Computed values

According to r²SCAN+rVV10, a LiInS$_{2}$(110) slab [Pna2$_{1}$] has an E$_{surf}$ of 0.66 J m⁻².

According to r²SCAN+rVV10, a CuSnAsTe(01$\bar{1}$2) slab [R3m] has an E$_{surf}$ of 0.55 J m⁻².

According to DFT-r2SCAN, a BaScCl$_{5}$(11$\bar{1}$) slab [C2/c] (remark: perhaps lowered by a distortion) has an E$_{surf}$ of 0.09 J m⁻².

According to DFT-r2SCAN, the (107) surface of Ta2Mo3 [I4/mmm] has an E$_{surf}$ of 3.18 J m⁻².

At the DFT-r2SCAN level, a Mg$_{3}$MnNi$_{8}$(10$\bar{1}$7) slab [R3m] shows an E$_{surf}$ of 1.90 J m⁻².

According to r²SCAN+rVV10, the (110) surface of CuInSnS4 [Imma] (remark: may be polar) has an E$_{surf}$ of 0.67 J m⁻².

At the DFT-r2SCAN level, a CaS$_{3}$(100) slab [P$\bar{4}$2$_{1}$m] shows an E$_{surf}$ of 0.34 J m⁻².

According to DFT-r2SCAN, a TiNbGa(0001) slab [P6$_{3}$/mmc] has an E$_{surf}$ of 2.30 J m⁻².

According to DFT-r2SCAN, a V$_{9}$Fe$_{3}$Ga$_{4}$(11$\bar{4}$) slab [Pm] has an E$_{surf}$ of 2.29 J m⁻².

According to DFT-r2SCAN, a ScHf(20$\bar{2}$1) slab [P$\bar{6}$m2] has an E$_{surf}$ of 1.64 J m⁻².

According to DFT-r2SCAN, a Sr$_{2}$CuO$_{2}$Se(001) slab [P4/mmm] (remark: may be polar) has an E$_{surf}$ of 1.74 J m⁻².

At the r²SCAN+rVV10 level, a GdRuIn$_{5}$(113) slab [P4/mmm] shows an E$_{surf}$ of 1.26 J m⁻².

At the r²SCAN+rVV10 level, a CuHg$_{2}$InS$_{4}$(210) slab [Pmn2$_{1}$] shows an E$_{surf}$ of 0.46 J m⁻².

According to DFT-r2SCAN, a Sc$_{4}$Se$_{2}$S$_{3}$(101) slab [C2/m] has an E$_{surf}$ of 0.58 J m⁻².

At the DFT-r2SCAN level, the (20-21) surface of Sr3Mg16 [P63/mmc] shows an E$_{surf}$ of 0.74 J m⁻².

According to DFT-r2SCAN, the (010) surface of Y4CuTe3 [Cmmm] has an E$_{surf}$ of 0.57 J m⁻².

At the DFT-r2SCAN level, a KZrS$_{2}$(0001) slab [R$\bar{3}$m] shows an E$_{surf}$ of 0.55 J m⁻².

At the DFT-r2SCAN level, the (11-24) surface of ScTiB4 [P6/mmm] shows an E$_{surf}$ of 3.12 J m⁻².

At the DFT-r2SCAN level, the (120) surface of AgPd3S4 [P42/m] shows an E$_{surf}$ of 0.76 J m⁻².

According to DFT-r2SCAN, the (112) surface of ZrNiSi [Pnma] (no spin) has an E$_{surf}$ of 2.21 J m⁻².

At the DFT-r2SCAN level, a Bi$_{14}$Mo$_{5}$O$_{36}$(51$\bar{1}$) slab [C2] shows an E$_{surf}$ of 0.46 J m⁻².

According to DFT-r2SCAN, an ordered TiGe$_{1.5}$Si$_{0.5}$(113) slab [Pmma] has an E$_{surf}$ of 1.27 J m⁻².

At the DFT-r2SCAN level, a Gd$_{15}$LuCu$_{16}$O$_{48}$(10$\bar{1}$4) slab [R3] shows an E$_{surf}$ of 1.19 J m⁻².

According to DFT-r2SCAN, a MnP-type NiSi(012) slab (nonmagnetic calculation) has an E$_{surf}$ of 1.81 J m⁻².